silicon in Fd-3m, substitutional Mg on the Si site at the 90° Shockley partial dislocation, Burgers vector 1/6⟨112⟩, line along ⟨110⟩, glide plane (111), core structure: glide set, with the single-period reconstruction, one defect per 15.4 Å of line / r²SCAN (remark: not checked against measurements) / (+1/0) transition level above the bulk valence band maximum for the defect in bulk material 0.08 eV / (0/-1) transition level above the bulk valence band maximum for the defect in bulk material 0.28 eV / (-1/-2) transition level above the bulk valence band maximum for the defect in bulk material 0.60 eV
ZnS in F-43m, interstitial Ag at the Zn core of the 30° Shockley partial, Burgers vector 1/6⟨112⟩, line along ⟨110⟩, glide plane (111), core structure: glide set, unreconstructed, one defect per 15.2 Å of line / HSE06 on r2SCAN geometries (remark: not checked against measurements; includes the potential of a charged line, which depends on the cell) / charge transition level ε(+1/-1) at the dislocation core, relative to the bulk VBM 1.82 eV
gallium arsenide in F-43m, Ni_Ga substitutional defect at a 30° Shockley partial with As core, Burgers vector 1/6⟨112⟩, line along ⟨110⟩, glide plane (111), core structure: glide set, with its core atoms paired along the line, one defect per 16.0 Å of line / r²SCAN (remark: not checked against measurements) / (0/-1) transition level above the bulk valence band maximum for the defect in bulk material 0.29 eV
gallium nitride in P6_3mc, substitutional Cd on the Ga site at a pure-edge threading dislocation (b = a), Burgers vector 1/3⟨11-20⟩, line along [0001], glide plane (1-100), core structure: 8 ring, one defect per 10.4 Å of line / r²SCAN (remark: not checked against measurements) / charge transition level ε(0/-1) at the dislocation core, relative to the bulk VBM 0.71 eV / (0/-1) transition level above the bulk valence band maximum for the defect in bulk material 0.22 eV